titania-B, +1.5% uniaxial strain along [001] by r2SCAN => lowest zone-center optical phonon frequency (negative if imaginary) 131.4 cm⁻¹, mean electronic dielectric constant ε_∞ 5.514, long-wavelength refractive index n_∞ averaged over polarisation directions 2.348; vs experiment: unstrained TiO2 (phase not stated): refractive index 2.7; unstrained TiO2 (rutile, P42/mnm): electronic permittivity 7.37 (weighted mean over directions)
HfTiNS (space group P-3m1) by PBEsol => lowest zone-center optical phonon frequency (negative if imaginary) 110.9 cm⁻¹, e-ph resistivity at 300 K (I ∥ ab) 18.89 μΩ·cm, e-ph resistivity at 300 K (I ∥ c) 39.23 μΩ·cm, λ_ep 0.466, electron MFP at 300 K 5.579 nm